Computed values

| Crystal | Space group | Method | G_VRH [GPa] | Young's modulus (Voigt–Reuss–Hill average) [GPa] | Highest phonon frequency at q = 0 for the cell used in the calculation [cm^-1] | Mixing enthalpy with respect to Pm-3m Pd3In and Pm-3m Pd3Cd [meV/atom] | Hill-averaged Poisson ratio | Longitudinal wave speed cL in a polycrystal [km s⁻¹] |
|---|---|---|---|---|---|---|---|---|
| Pd9Cd2In | P-3m1, trigonal | PET-MAD-S 1.6 (machine-learned potential) | 37.60 | 103.5 | 199.8 | -0.589 | 0.377 | 4.099 |